{"formula": "bare NiAl (110) substrate", "case": "O atom (bonded to C, and to Al of the surface) of intact adsorbed COS, θ = 1.08 nm⁻²", "xc": "RPBE ΔSCF on r2SCAN+rVV10 geometries", "remark": "its lab check passed, but had no case like this; at best metastable, as a reacted form is lower", "O 1s binding energy (referenced to the Fermi level, calibrated to one measured line) [eV]": 530.78}
{"formula": "hydroxylated α-cristobalite SiO2(101) (single silanols, 4.9 OH/nm²)", "case": "O atom (in C3H11HfO3Si; bonded to Si and Hf) of the adsorbed product of the step Hf-O-H* + SiMe3(NMe2) → Hf-O-SiMe3* + HNMe2 (earlier: HfCl4 binds at O-H and loses Cl as HCl, then H2O replaces the grafted group's Cl with OH, releasing HCl (three times)), θ = 0.61 nm⁻²", "xc": "HSE06 ΔSCF on r2SCAN+rVV10 geometries", "remark": "its lab check passed, but had no case like this; the product may have lower forms", "O 1s core-level binding energy (CLBE, from the surface's pre-adsorption vacuum level, aligned to one measured peak) [eV]": 536.52, "O 1s relative binding energy (substrate line set to zero) [eV]": -1.43}
{"formula": "clean, distorted cubic TaN(100) surface", "case": "O atom (bonded to C, and to Ta of the surface; accepting an H bond from O) of intact adsorbed acetylacetone (enol), θ = 0.65 nm⁻²", "xc": "RPBE ΔSCF on r2SCAN+rVV10 geometries", "remark": "its lab check passed, but had no case like this; the thin slab distorts; the surface is metastable, as it has a lower form; the slab is probably too thin, so it may be 0.4 eV off; at best metastable, as a reacted form is lower", "O 1s binding energy (referenced to the Fermi level, calibrated to one measured line) [eV]": 531.72}
{"formula": "Ru(0001) surface with a 1/4 ML p(2×2) oxygen adlayer in hcp hollow sites", "case": "O atom (in C8H10O2Ru; bonded to C, and to Ru of the surface; one of 2 alike) of the adsorbed product of the step Ru(dmbd)(CO)3 → Ru(dmbd)(CO)2* + CO* (dmbd = 2,3-dimethylbutadiene), θ = 0.99 nm⁻²", "xc": "PBEsol ΔSCF on r2SCAN+rVV10 geometries", "remark": "its lab check passed, but had no case like this; the product may have lower forms", "O 1s binding energy (referenced to the Fermi level, calibrated to one measured line) [eV]": 531.17}
{"formula": "amorphous Al2O3 with 7.2 OH per nm²", "case": "surface O atom (bonded to H and Al; accepting an H bond from O; 0.5 Å below the surface's top heavy atom)", "xc": "HSE06 ΔSCF on r2SCAN+rVV10 geometries", "remark": "one small patch, and a learned potential made the glass; the surface is metastable, as it has a lower form", "O 1s XPS binding energy on the vacuum scale with single-line experimental calibration [eV]": 537.15, "O 1s relative binding energy (substrate line set to zero) [eV]": 1.16}
{"formula": "TiN(111), with a full layer of O in the places of the next N, and H on one O in three", "case": "surface O atom (bonded to 3 Ti; accepting an H bond from N; 0.1 Å below the adsorbate-free surface's top heavy atom; one of 3 alike) beside reacted Mo(NMe2)4 (turned into C8H27MoN4 (with H3 from the slab, on O)), coverage 1.08 per nm²", "xc": "RPBE ΔSCF on r2SCAN+rVV10 geometries", "remark": "its lab check passed, but had no case like this; an idealized termination; other products may be lower", "O 1s binding energy (referenced to the Fermi level, calibrated to one measured line) [eV]": 530.06}
{"formula": "OH/H-terminated Si(100)-(2×1) (one of each per dimer, all OH on the same side of the dimer row)", "case": "surface O atom (bonded to H and Si, and to Ga of the adsorbate; donating an H bond to O; level with the adsorbate-free surface's top heavy atom) beside intact adsorbed GaMe3, θ = 0.85 nm⁻²", "xc": "PBEsol ΔSCF on r2SCAN+rVV10 geometries", "remark": "its lab check passed, but had no case like this", "O 1s core-level binding energy (CLBE, from the surface's pre-adsorption vacuum level, aligned to one measured peak) [eV]": 536.88}
{"formula": "monoclinic HfO2(010) slab contacted on both sides by TiN(001), with a surplus of 7.5 O atoms nm⁻²", "case": "O atom (bonded to 1 Ti at 1.78 Å and 1 Hf at 1.96 Å with an angle of 127°; 1.6 Å into the monoclinic HfO2(010) from the electrode's outer plane) in a stack", "xc": "PBEsol ΔSCF on r2SCAN geometries", "remark": "atoms' shifts narrowly missed their lab check; one small model of the interface; the oxide's binding energies are probably too high", "O 1s binding energy relative to the Fermi level, calibrated to one measured line [eV]": 529.54}
{"formula": "clean Mo(110)", "case": "O atom (in CH3OS; bonded to S, and to Mo of the surface) of reacted MeSO3H (split into CH3OS (on Mo), O (on Mo) and OH (on Mo)), θ = 0.89 nm⁻²", "xc": "RPBE ΔSCF on r2SCAN+rVV10 geometries", "remark": "its lab check passed, but had no case like this; other products may be lower", "O 1s binding energy (referenced to the Fermi level, calibrated to one measured line) [eV]": 530.60}
{"formula": "clean monoclinic ZrO2(-111) surface", "case": "surface O atom (bonded to 3 Zr, and to Hf of the adsorbate; 0.4 Å below the adsorbate-free surface's top heavy atom) beside intact adsorbed Hf(NEtMe)4, θ = 0.75 nm⁻²", "xc": "r2SCAN ΔSCF on r2SCAN+rVV10 geometries", "remark": "its lab check passed, but had no case like this", "O 1s core-level binding energy (CLBE, from the surface's pre-adsorption vacuum level, aligned to one measured peak) [eV]": 534.95, "O 1s relative binding energy (substrate line set to zero) [eV]": -0.19, "ΔBE_initial(O 1s) vs. substrate peak [eV]": -0.12, "final-state relaxation term in BE(O 1s) − BE(substrate O 1s) [eV]": -0.07}
{"formula": "gaseous tetrakis(tert-butoxo)tin (Sn(OtBu)4)", "case": "O atom (bonded to C and Sn; one of 4 alike), isolated molecule", "xc": "PBEsol ΔSCF on r2SCAN+rVV10 geometries", "O 1s XPS binding energy on the vacuum scale with single-line experimental calibration [eV]": 536.54, "O 1s core-level shift with respect to O bound to 2 H atoms in gaseous H2O [eV]": -3.36}
{"formula": "amorphous HfO2 and amorphous SiO2 between TiN(001) electrodes with 1.7 more O per nm²", "case": "O atom (bonded to 2 Si at 1.63 to 1.65 Å with an angle of 125°; 3.9 Å into the amorphous SiO2 from the electrode's outer plane) in a stack", "xc": "LAK ΔSCF on r2SCAN geometries", "remark": "atoms' shifts narrowly missed their lab check; one small model of the interface; the oxide's binding energies are probably too high", "O 1s binding energy relative to the Fermi level, calibrated to one measured line [eV]": 532.29}
{"formula": "gaseous tetracarbonylnickel (Ni(CO)4)", "case": "O atom (bonded to C; one of 4 alike), free molecule", "xc": "r2SCAN ΔSCF on r2SCAN+rVV10 geometries", "remark": "its lab check passed, but lacked some of these elements", "O 1s XPS binding energy on the vacuum scale with single-line experimental calibration [eV]": 540.29, "O 1s core-level shift with respect to O bound to 2 H atoms in gaseous H2O [eV]": 0.39, "initial-state term of ΔEB(O 1s) relative to O attached to 2 H in H2O gas [eV]": 2.55, "final-state relaxation contribution to the O 1s chemical shift from oxygen bonded to 2 hydrogen atoms in the free H2O molecule [eV]": -2.16}
{"formula": "bare AlN (10-10) substrate", "case": "O atom (bonded to H and C, and to Al of the surface) of intact adsorbed EtOH, θ = 1.08 nm⁻²", "xc": "HSE06 ΔSCF on r2SCAN+rVV10 geometries", "remark": "its lab check passed, but had no case like this; at best metastable, as a reacted form is lower", "O 1s core-level binding energy (CLBE, from the surface's pre-adsorption vacuum level, aligned to one measured peak) [eV]": 539.64}
{"formula": "overlayer of Al2O3 on (001)-oriented GaAs terminated by gallium atoms", "case": "mean line of the regular O atoms inside the amorphous Al2O3 in a stack", "xc": "PBEsol ΔSCF on HSE06 geometries", "remark": "one small model of the interface", "O 1s XPS binding energy from the valence-band edge of GaAs, calibrated with one measured peak [eV]": 531.67}
{"formula": "hydroxylated m-HfO2(-111) slab with 2.3 singly coordinated and 2.3 bridge-bonded OH groups per nm² of surface", "case": "surface O atom (bonded to 2 Hf, and to Hf of the adsorbate; accepting an H bond from O; 0.6 Å below the adsorbate-free surface's top heavy atom) beside intact adsorbed HfBr4, θ = 0.76 nm⁻²", "xc": "r2SCAN ΔSCF on r2SCAN+rVV10 geometries", "remark": "its lab check passed, but had no case like this; at best metastable, as a reacted form is lower; a bond of the surface opens", "O 1s core-level binding energy (CLBE, from the surface's pre-adsorption vacuum level, aligned to one measured peak) [eV]": 535.58, "O 1s relative binding energy (substrate line set to zero) [eV]": 0.38, "ΔBE_initial(O 1s) vs. substrate peak [eV]": 0.35, "final-state relaxation term in BE(O 1s) − BE(substrate O 1s) [eV]": 0.03}
{"formula": "clean Rh(111)", "case": "O atom (bonded to N) of intact adsorbed NO, θ = 1.01 nm⁻²", "xc": "r2SCAN ΔSCF on r2SCAN+rVV10 geometries", "O 1s binding energy (referenced to the Fermi level, calibrated to one measured line) [eV]": 530.67}
{"formula": "hydroxylated bixbyite In2O3(111), with 3.4 bridging OH per nm²", "case": "surface O atom (bonded to In, and to Hf of the adsorbate; accepting an H bond from O; 0.7 Å above the adsorbate-free surface's top heavy atom) beside the adsorbed product of the step O-H* + Hf(NEtMe)4 → O-Hf(NEtMe)3* + HNEtMe, coverage 0.56 per nm²", "xc": "PBEsol ΔSCF on r2SCAN+rVV10 geometries", "remark": "its lab check passed, but had no case like this; the product may have lower forms; less sure, as electrons probably drifted into a level that the hole pulls down", "O 1s core-level binding energy (CLBE, from the surface's pre-adsorption vacuum level, aligned to one measured peak) [eV]": 533.86, "O 1s relative binding energy (substrate line set to zero) [eV]": -0.20}
{"formula": "orthorhombic Hf0.5Zr0.5O2 capacitor with W(001) electrodes", "case": "O atom (bonded to 1 W at 1.96 Å and 2 Zr at 2.07 to 2.14 Å; 1.9 Å into the orthorhombic Hf0.5Zr0.5O2 from the electrode's outer plane that the polarization points away from) in a stack", "xc": "r2SCAN ΔSCF", "remark": "atoms' shifts narrowly missed their lab check; one small model of the interface; the oxide's binding energies are probably too high", "O 1s binding energy relative to the Fermi level, calibrated to one measured line [eV]": 530.69}
{"formula": "hydroxylated anatase TiO2(001), with 4.7 terminal OH per nm²", "case": "O atom (in C4H13N2OTi; bonded to H and Ti; accepting an H bond from O) of the adsorbed product of the step O-Ti(NMe2)3* + H2O → O-Ti(NMe2)2(OH)* + HNMe2 (earlier: Ti(NMe2)4 binds at O-H and loses NMe2 as HNMe2), coverage 0.78 per nm²", "xc": "HSE06 ΔSCF on r2SCAN+rVV10 geometries", "remark": "its lab check passed, but had no case like this; the real surface's full reconstruction is left out; the product may have lower forms", "O 1s core-level binding energy (CLBE, from the surface's pre-adsorption vacuum level, aligned to one measured peak) [eV]": 536.89, "O 1s relative binding energy (substrate line set to zero) [eV]": 1.13}
{"formula": "(0001)-oriented 4H-SiC with a single OH attached to every outermost silicon atom", "case": "surface O atom (bonded to H and Si, and to Mo of the adsorbate; donating an H bond to O; level with the adsorbate-free surface's top heavy atom; one of 2 alike) beside the adsorbed product of the step O-H* + MoO2Cl2 → O-MoO2Cl* + HCl, θ = 1.02 nm⁻²", "xc": "HSE06 ΔSCF on r2SCAN+rVV10 geometries", "remark": "its lab check passed, but had no case like this; an idealized termination; the product may have lower forms", "O 1s core-level binding energy (CLBE, from the surface's pre-adsorption vacuum level, aligned to one measured peak) [eV]": 537.19}
{"formula": "bare, unpassivated NiSi(010) (space group No. 62, Pnma setting, b shortest)", "case": "O atom (in OH; bonded to H, and to Si of the surface; donating an H bond to O) of reacted EtCOOH (split into C3H5O (on Ni and Si) and OH (on Si)), θ = 0.89 nm⁻²", "xc": "PBEsol ΔSCF on r2SCAN+rVV10 geometries", "remark": "its lab check passed, but had no case like this; the thin slab distorts; the surface is metastable, as it has a lower form; other products may be lower", "O 1s binding energy (referenced to the Fermi level, calibrated to one measured line) [eV]": 531.28}
{"formula": "amorphous InGaZnO4 bearing 6.9 OH groups per square nanometer", "case": "surface O atom (bonded to H and In, and to Al of the adsorbate; 0.4 Å above the adsorbate-free surface's top heavy atom) beside the adsorbed product of the step O-AlMeCl* + H2O → O-AlCl(OH)* + CH4 (earlier: AlMe2Cl monomer binds at O-H and loses Me as CH4), θ = 0.86 nm⁻²", "xc": "r2SCAN ΔSCF on r2SCAN+rVV10 geometries", "remark": "its lab check passed, but had no case like this; one small patch, and a learned potential made the glass; the surface is metastable, as it has a lower form; the product may have lower forms", "O 1s core-level binding energy (CLBE, from the surface's pre-adsorption vacuum level, aligned to one measured peak) [eV]": 537.84, "O 1s relative binding energy (substrate line set to zero) [eV]": 3.29, "ΔBE_initial(O 1s) vs. substrate peak [eV]": 1.58, "final-state relaxation term in BE(O 1s) − BE(substrate O 1s) [eV]": 1.71}
{"formula": "Ge(111)–GeO2 interface", "case": "mean line of the regular O atoms inside the amorphous GeO2 in a stack", "xc": "r2SCAN ΔSCF on HSE06 geometries", "remark": "one small model of the interface", "O 1s binding energy relative to the Ge valence band maximum, calibrated to one experimental peak [eV]": 531.59}
{"formula": "clean Cu(111)", "case": "O atom (bonded to H and C, and to Cu of the surface) of intact adsorbed iPrOH, θ = 1.14 nm⁻²", "xc": "RPBE ΔSCF on r2SCAN+rVV10 geometries", "O 1s binding energy (referenced to the Fermi level, calibrated to one measured line) [eV]": 532.70}
{"formula": "bare MgO (100) substrate", "case": "O atom (bonded to H and C) of intact adsorbed acetic acid, θ = 0.71 nm⁻²", "xc": "PBEsol ΔSCF on r2SCAN+rVV10 geometries", "remark": "at best metastable, as a reacted form is lower; less sure, as electrons probably drifted into a level that the hole pulls down", "O 1s core-level binding energy (CLBE, from the surface's pre-adsorption vacuum level, aligned to one measured peak) [eV]": 539.91, "O 1s relative binding energy (substrate line set to zero) [eV]": 5.87}
{"formula": "clean Ir(111)", "case": "O atom (in C6H5CoO; bonded to C) of the adsorbed product of the step CoCp(CO)2 → Co(C5H5)(CO)* + CO*, θ = 0.98 nm⁻²", "xc": "PBEsol ΔSCF on r2SCAN+rVV10 geometries", "remark": "its lab check passed, but had no case like this; the product may have lower forms", "O 1s binding energy (referenced to the Fermi level, calibrated to one measured line) [eV]": 531.01}
{"formula": "hydroxylated wurtzite ZnO(0001), with 5.6 bridging OH per nm²", "case": "surface O atom (bonded to H and 2 Zn; accepting an H bond from O; 0.1 Å above the adsorbate-free surface's top heavy atom) beside the adsorbed product of the step O-H* + Zr(NMe2)4 → O-Zr(NMe2)3* + HNMe2, coverage 0.92 per nm²", "xc": "PBEsol ΔSCF on r2SCAN+rVV10 geometries", "remark": "its lab check passed, but had no case like this; the slab has an unscreened polarization field; the slab's own field lowers the top's lines by roughly 0.2 eV against the substrate's; the product may have lower forms", "O 1s core-level binding energy (CLBE, from the surface's pre-adsorption vacuum level, aligned to one measured peak) [eV]": 534.74, "O 1s relative binding energy (substrate line set to zero) [eV]": 1.21}
{"formula": "bare C54-TiSi2(001)", "case": "O atom (bonded to Si and Ti of the surface) of adsorbed atomic O, coverage 0.64 per nm²", "xc": "r2SCAN ΔSCF on r2SCAN+rVV10 geometries", "remark": "its lab check passed, but had no case like this; the thin slab distorts; the surface is metastable, as it has a lower form", "O 1s binding energy (referenced to the Fermi level, calibrated to one measured line) [eV]": 529.89}
{"formula": "W(110)/m-HfO2(010)/W(110) stack with 5.6 extra O atoms per nm²", "case": "O atom (bonded to 1 Al at 2.00 Å, 2 W at 2.12 to 2.33 Å and 1 Hf at 2.28 Å; bonded to the added Al; 1.8 Å into the monoclinic HfO2(010) from the electrode's outer plane) at Al on Hf's site (3.0 Å into the monoclinic HfO2(010) from the electrode's outer plane) in a stack", "xc": "r2SCAN ΔSCF", "remark": "atoms' shifts narrowly missed their lab check; one small model of the interface; the oxide's binding energies are probably too high", "O 1s binding energy relative to the Fermi level, calibrated to one measured line [eV]": 530.53}
{"formula": "β-Si3N4(0001) with 6.0 F and 6.0 NH per nm²", "case": "O atom (in C4H12HfO4; bonded to C and Hf; one of 2 alike) of reacted Hf(OMe)4 (turned into C4H12FHfO4 (with F from the slab, on Si)), coverage 0.67 per nm²", "xc": "HSE06 ΔSCF on r2SCAN+rVV10 geometries", "remark": "its lab check passed, but had no case like this; other products may be lower", "O 1s core-level binding energy (CLBE, from the surface's pre-adsorption vacuum level, aligned to one measured peak) [eV]": 536.17}
{"formula": "(111) facet of Y2O3 in the bixbyite structure, hydroxylated to 3.1 bridging OH per nm²", "case": "surface O atom (bonded to 3 Y, and to Si of the adsorbate; level with the adsorbate-free surface's top heavy atom) beside the adsorbed product of the step O-H* + SiMe3(NMe2) → O-SiMe3* + HNMe2, θ = 0.52 nm⁻²", "xc": "r2SCAN ΔSCF on r2SCAN+rVV10 geometries", "remark": "its lab check passed, but had no case like this; the product may have lower forms", "O 1s core-level binding energy (CLBE, from the surface's pre-adsorption vacuum level, aligned to one measured peak) [eV]": 534.46, "O 1s relative binding energy (substrate line set to zero) [eV]": 1.56, "ΔBE_initial(O 1s) vs. substrate peak [eV]": 0.82, "final-state relaxation term in BE(O 1s) − BE(substrate O 1s) [eV]": 0.74}